First-principles data

Crystal & Case & Functional & Remark & Result \\
\hline
otherwise clean Si(001)-2×1 & reaction SnH3* → SnH2* + H* (decomposition of an adsorbed fragment; the group's H moves to a surface Si atom that is three or more bonds from its site, and its Sn atom bonds to a surface Si atom that is two bonds from its site) at the two atoms of one dimer (Si-SnH3 and Si-H), 2.36 nm² cell & r2SCAN+rVV10 & not checked against measurements; a state with two lone dangling bonds may have a lower, spin-polarized form & reaction energy -1.21 eV \\
freestanding (100)-oriented HfO$_2$ thin film 6 cation layers thick, cut from the ferroelectric orthorhombic Pca2_1 phase & polar c axis, 1×2 surface cell (51 Å²), unpassivated, 2 Sm_Hf + 1 V_O per cell, Sm in the subsurface (second) cation layer & r2SCAN+rVV10 & this method missed its lab check; the doped film is only metastable with the dopants in the middle; includes a rearrangement of a face with the dopants in the middle & segregation energy from the film's middle (negative if favorable) -0.225 eV per Sm \\